Computed values

ZrTiS4 (P2/m) by r2SCAN+rVV10 => mean phonon frequency (Zr) 152 cm-1, mean phonon frequency (Ti) 185 cm-1, mean phonon frequency (S) 251 cm-1
K3Y(BO3)2 (Pnnm) by r²SCAN => mean phonon frequency (K) 136 cm-1, mean phonon frequency (Y) 194 cm-1, mean phonon frequency (B) 888 cm-1, mean phonon frequency (O) 442 cm-1
δ-TiN by r²SCAN => mean phonon frequency (Ti) 253 cm-1, mean phonon frequency (N) 534 cm-1
La2Te4O11 (C2/c) by r²SCAN => mean phonon frequency (La) 134 cm-1, mean phonon frequency (Te) 180 cm-1, mean phonon frequency (O) 393 cm-1
Ag2BeSnSe4 (I-42m) by r2SCAN+rVV10 => mean phonon frequency (Ag) 75 cm-1, mean phonon frequency (Be) 421 cm-1, mean phonon frequency (Sn) 138 cm-1, mean phonon frequency (Se) 149 cm-1
LiTl2CuSe4 (I-4) by r2SCAN+rVV10 => mean phonon frequency (Li) 338 cm-1, mean phonon frequency (Tl) 76 cm-1, mean phonon frequency (Cu) 122 cm-1, mean phonon frequency (Se) 139 cm-1
LaPd (Cmcm) by r²SCAN => mean phonon frequency (La) 86 cm-1, mean phonon frequency (Pd) 81 cm-1
Nb2NiSe2S4 (C2/m) by r2SCAN+rVV10 => mean phonon frequency (Ni) 204 cm-1, mean phonon frequency (Nb) 203 cm-1, mean phonon frequency (Se) 163 cm-1, mean phonon frequency (S) 277 cm-1
Sr2GaAlSe5 (Cmc21) by r2SCAN+rVV10 => mean phonon frequency (Sr) 111 cm-1, mean phonon frequency (Ga) 181 cm-1, mean phonon frequency (Al) 243 cm-1, mean phonon frequency (Se) 137 cm-1
NiPdGe (P4/nmm) by r²SCAN => mean phonon frequency (Ni) 209 cm-1, mean phonon frequency (Pd) 117 cm-1, mean phonon frequency (Ge) 193 cm-1
SrMoSbO6 (P-31c) by r2SCAN+U => mean phonon frequency (Sr) 115 cm-1, mean phonon frequency (Mo) 252 cm-1, mean phonon frequency (Sb) 225 cm-1, mean phonon frequency (O) 437 cm-1
CdS (P63mc) by r2SCAN+rVV10 => mean phonon frequency (Cd) 99 cm-1, mean phonon frequency (S) 251 cm-1
Li2CuO2 (Immm) by r²SCAN => mean phonon frequency (Li) 452 cm-1, mean phonon frequency (Cu) 218 cm-1, mean phonon frequency (O) 421 cm-1
Cs2PtC2 (P-3m1) by r²SCAN => mean phonon frequency (Cs) 55 cm-1, mean phonon frequency (Pt) 98 cm-1, mean phonon frequency (C) 641 cm-1
In2GeS (I-42d) by r2SCAN+rVV10 => mean phonon frequency (In) 112 cm-1, mean phonon frequency (Ge) 178 cm-1, mean phonon frequency (S) 220 cm-1
Sn3TeSe8 (R-3m) by r2SCAN+rVV10 => mean phonon frequency 131 cm-1, Debye temperature of the mean phonon frequency 250 K, widest phonon gap 0 cm-1, zero point energy 24.3 meV/atom, isochoric specific heat at 298 K 0.258 J/(g K)